Computed values

With r²SCAN, we obtain for LaFeGe₃ (lanthanum iron germanide) (space group I4mm) (-2.25% biaxial strain in the (001) plane, other dimensions held) (remark: without LO-TO splitting) a highest phonon wavenumber at q = 0 (without LO–TO splitting) of 319 1/cm.
With HLE16, we obtain for TiSnS₄ (titanium tin sulfide) (space group P3m1) (-2% biaxial strain in the (0001) plane) a calculated smallest valence-to-conduction band gap at the same k-point of 0.556 eV.
With r²SCAN, we obtain for ordered Al₀.₅Ga₁.₅Te₃ (space group P1) a hole effective mass (harmonic mean over directions) of 0.665 m0, a VRH shear modulus G of 16.83 GPa, an E_Hill of 41.45 GPa, a highest zone-center phonon frequency of the computed cell of 335.3 1/cm, an alloy formation enthalpy from the Imm2 parent compounds Al₂Te₃ and Ga₂Te₃ of 1.217 meV atom⁻¹ and a ν (Hill average) of 0.231.
Calculations on LaPdGaSn (space group R3m) with GGA-PBEsol yield a (ρλ)_avg over directions of 16.19 10⁻¹⁶ Ω m², a basal-plane ρλ of 14.23 10⁻¹⁶ Ω m², a (ρλ)_c of 22.37 10⁻¹⁶ Ω m², a ν (Hill average) of 0.314, a polycrystalline longitudinal elastic wave velocity vl of 4.067 km/s and a vt (polycrystal) of 2.118 km/s.
With GGA-PBEsol, we obtain for CrAlCl6 (space group R-3) an incompressibility of 42 GPa.
With MACE-MPA-0 (machine-learned potential), we obtain for Si₃N (space group P6₃22) an enthalpy of formation of 0.48 eV/atom.
Calculations on intermetallic TaRhCo₄ (space group F4̄3m) with MACE-MPA-0 (machine-learned potential) yield a VRH shear modulus G of 95.61 GPa, an E_Hill of 253.2 GPa, a second-order elastic constant C11 of 364.2 GPa, a second-order elastic constant C12 of 177.9 GPa, a second-order elastic constant C44 of 97.30 GPa and a ν (Hill average) of 0.324.
Calculations on ThNBr (space group P4/nmm) (-1% biaxial strain in the (001) plane) with r²SCAN (remark: without LO-TO splitting) yield a highest phonon wavenumber at q = 0 (without LO–TO splitting) of 595 1/cm.
Calculations on Ca₂TlInBr₅Cl (space group P1) with r²SCAN+SOC yield a mean atomic volume of 34.2 Å^3/atom.
With SevenNet-0+D3(BJ) (machine-learned potential), we obtain for Ba₄SrN₂S₂ (space group C2/m) an enthalpy of formation of -1.22 eV/atom.
Calculations on Ta4P4TeSe3 (space group C2) with GGA-PBEsol (remark: doubtful: it relaxed to a cell whose proportions differ from the given one's by over 8%) yield a density of states N(E) averaged over approximately EF ± 0.4 eV of 0.438 states/eV per atom, a VRH shear modulus G of 77.14 GPa, an E_Hill of 194.4 GPa, a highest zone-center phonon frequency of the computed cell of 363.8 1/cm, an alloy formation enthalpy from the Immm parent compounds TaPSe and TaPTe of 17.39 meV atom⁻¹ and a ν (Hill average) of 0.260.
Calculations on ordered CaIn₀.₅Ga₀.₅N (space group P4mm) (at 6 GPa) with GGA-PBEsol (remark: without LO-TO splitting) yield a highest phonon wavenumber at q = 0 (without LO–TO splitting) of 719 1/cm.